Computed values

| Crystal | Space group | Case | Theory | Remark | Result |
|---|---|---|---|---|---|
| rhombohedral LaAlO3 | R-3c | Bi on Al's site, net spin 1 μB at charge +1 and 0 μB at charge 0 | r2SCAN | one charge is never the lowest (negative U); such barriers missed their lab check, and real ones can be far lower | classical barrier for electron capture at charge state +1 (configuration-coordinate diagram) 0.60 eV; Marcus electron-capture barrier, q = +1 0.27 eV; classical activation energy for hole capture at charge 0, from the CC diagram 0.35 eV; E$_{b}$ (Marcus), hole capture, q = 0 0.24 eV |
| SiF$_{4}$(ads) → SiF$_{3}$(ads) + F(ads) over Si-precovered (14.4 per nm²) Ru/Si-terminated RuSi(110) of the CsCl type | - | 0.97 nm² surface supercell | harmonic transition-state theory on RPBE//rev-vdW-DF2 | the surface itself rearranges | log10 of the reverse reaction rate per site in s⁻¹ at unit coverages and 300 °C -1.7 |
| SiO$_{2}$ on Si$_{0.5}$Ge$_{0.5}$(001) biaxially strained to the Si lattice constant | - | O atom (bonded to 2 Si at 1.62 Å with an angle of 128°; 2.5 Å from the defect's centre; 3.6 Å into the amorphous SiO2 from the interface) at interstitial H (charge 0; spin moment 1 μB; 1.8 Å into the amorphous SiO2 from the interface) in a stack | PBEsol ΔSCF on HSE06 geometries | atoms' shifts narrowly missed their lab check; one small model of the interface; the alloy is an ordered stand-in; the mean of any spin-split line | O 1s core-level shift (CLS) referenced to the same atom in the defect-free cell 0.03 eV |
| niobium disilicide (NbSi$_{2}$) | P6$_{2}$22 | silicon-site carbon ($\mathrm{C_{Si}}$) | PBEsol | not checked against measurements | ΔE$_{f}$ relative to the most stable C site (Si-rich limit set by E$_{f}$ = 0 for a native defect) 2.15 eV |